Calculated properties

The Sn–Hf complex (Sn_{Si}–Hf_{Si}) in quartz (SiO2) (P3_221, no. 154) (charge -1, spin 1/2, about C1 symmetry, nucleus: Si with 4 O at 1.59 to 1.64 Å, 3.03 Å from the atom with the most spin) was studied in DFT-HSE06 (remark: a lower, rearranged state exists; the isotropic part lacks core polarization), where its ²⁹Si isotropic hf coupling (A_xx + A_yy + A_zz)/3 equals 7.61 MHz and its anisotropic HF interaction constant b for ²⁹Si (defined by A∥ = a + 2b) equals -0.51 MHz.
Within DFT-HSE06, Mo on Si's site in 4H-SiC (P63mc) (4H polytype, charge +1, spin 1/2, on the quasi-cubic site of Si, about Cs symmetry, nucleus: Si with 4 C at 1.87 to 1.90 Å, 3.08 Å from the atom with the most spin, mean of 2 alike) (remark: the isotropic part lacks core polarization) is found to have a ²⁹Si isotropic hf coupling (A_xx + A_yy + A_zz)/3 of -41.7 MHz and an anisotropic HF interaction constant b for ²⁹Si (defined by A∥ = a + 2b) of -2.70 MHz.
The Cu–Si complex (Cu_{i}–Si_{Hf}) in monoclinic HfO2 (P2_1/c, no. 14) (charge +2, spin 1/2, about C1 symmetry, nucleus: Si with 5 O at 1.65 to 1.84 Å and 1 Cu at 2.52 Å, part of the defect, 2.52 Å from the atom with the most spin) was studied in DFT-HSE06 (remark: the isotropic part lacks core polarization), where its ²⁹Si isotropic hf coupling (A_xx + A_yy + A_zz)/3 equals 6.49 MHz and its anisotropic HF interaction constant b for ²⁹Si (defined by A∥ = a + 2b) equals -0.57 MHz.
Within r2SCAN on HSE06 geometries, the Si–Ga complex (Si_{As}–Ga_{As}) in GaAs (charge +1, spin 1, about Cs symmetry, nucleus: Si with 4 Ga at 2.36 to 2.45 Å, part of the defect, 4.05 Å from the atom with the most spin) (remark: the ground state is unsure; the isotropic part lacks core polarization) is found to have a ²⁹Si isotropic hf coupling (A_xx + A_yy + A_zz)/3 of -0.58 MHz and an anisotropic HF interaction constant b for ²⁹Si (defined by A∥ = a + 2b) of 0.70 MHz.
Within r2SCAN on HSE06 geometries, Mn on Si's site in zinc-blende SiGe (F-43m) (an ordered alloy, charge -1, spin 2, about Cs symmetry, nucleus: Si with 4 Ge at 2.37 to 2.41 Å, 3.95 Å from the atom with the most spin, mean of 3 alike) (remark: may be spin-contaminated; the isotropic part lacks core polarization) is found to have a ²⁹Si isotropic hf coupling (A_xx + A_yy + A_zz)/3 of -7.22 MHz and an anisotropic HF interaction constant b for ²⁹Si (defined by A∥ = a + 2b) of -0.59 MHz.
Re on Si's site in β-Si3N4 (P63/m) (charge +1, spin 1, about Cs symmetry, nucleus: Si with 4 N at 1.73 to 1.76 Å, 3.25 Å from the atom with the most spin, mean of 2 alike) was studied in r2SCAN on HSE06 geometries (remark: the isotropic part lacks core polarization), where its ²⁹Si isotropic hf coupling (A_xx + A_yy + A_zz)/3 equals -16.3 MHz and its anisotropic HF interaction constant b for ²⁹Si (defined by A∥ = a + 2b) equals -1.36 MHz.
Within DFT-HSE06, the Ni–In complex (Ni_{i}–In_{Si}) in Si (charge 0, spin 1/2, about Cs symmetry, nucleus: Si with 1 Ni at 2.27 Å and 4 Si at 2.34 to 2.45 Å, 2.27 Å from the atom with the most spin) (remark: the isotropic part lacks core polarization) is found to have a ²⁹Si isotropic hf coupling (A_xx + A_yy + A_zz)/3 of -9.78 MHz and an anisotropic HF interaction constant b for ²⁹Si (defined by A∥ = a + 2b) of -9.91 MHz.
The vacancy–F complex (V_{O}–F_{O}) in zircon-type HfSiO4 (charge 0, spin 1/2, about Cs symmetry, nucleus: Si with 2 O at 1.69 Å, with the most spin) was studied in r2SCAN on HSE06 geometries (remark: this charge is never the stable one; the isotropic part lacks core polarization), where its ²⁹Si isotropic hf coupling (A_xx + A_yy + A_zz)/3 equals -67.4 MHz and its anisotropic HF interaction constant b for ²⁹Si (defined by A∥ = a + 2b) equals -57.7 MHz.
Within r2SCAN on HSE06 geometries, a vacancy of O next to a vacancy of Si in ZrSiO4 (I41/amd) (charge -1, spin 1/2, about C1 symmetry, nucleus: Si with 4 O at 1.62 to 1.63 Å, 3.74 Å from the atom with the most spin) (remark: this charge is never the stable one; the isotropic part lacks core polarization) is found to have a ²⁹Si isotropic hf coupling (A_xx + A_yy + A_zz)/3 of -26.5 MHz and an anisotropic HF interaction constant b for ²⁹Si (defined by A∥ = a + 2b) of -2.91 MHz.
F on O's site next to Si on Ge's site in α-quartz GeO2 (P3121) (charge 0, spin 1/2, about C1 symmetry, nucleus: Si with 1 F at 1.60 Å and 3 O at 1.60 to 1.62 Å, part of the defect, 3.58 Å from the atom with the most spin) was studied in r2SCAN on HSE06 geometries (remark: this charge is never the stable one; the isotropic part lacks core polarization), where its ²⁹Si isotropic hf coupling (A_xx + A_yy + A_zz)/3 equals -4.05 MHz and its anisotropic HF interaction constant b for ²⁹Si (defined by A∥ = a + 2b) equals -0.40 MHz.
Within r2SCAN on HSE06 geometries, Si on Al's site next to Zr on Al's site in alpha-Al2O3 (R-3c) (charge -1, spin 1/2, about C1 symmetry, nucleus: Si with 3 O at 1.74 to 1.76 Å, part of the defect, 2.5 Å from the atom with the most spin) (remark: this charge is never the stable one; the isotropic part lacks core polarization) is found to have a ²⁹Si isotropic hf coupling (A_xx + A_yy + A_zz)/3 of 86.8 MHz and an anisotropic HF interaction constant b for ²⁹Si (defined by A∥ = a + 2b) of -1.77 MHz.
The vacancy–Si complex (V_{Ga}–Si_{Ga}) in GaP (charge -1, spin 1/2, about C1 symmetry, nucleus: Si with 4 P at 2.22 to 2.30 Å, part of the defect, 4.54 Å from the atom with the most spin) was studied in DD-PBE0 on HSE06 geometries (remark: the isotropic part lacks core polarization), where its ²⁹Si isotropic hf coupling (A_xx + A_yy + A_zz)/3 equals 2.02 MHz and its anisotropic HF interaction constant b for ²⁹Si (defined by A∥ = a + 2b) equals -0.17 MHz.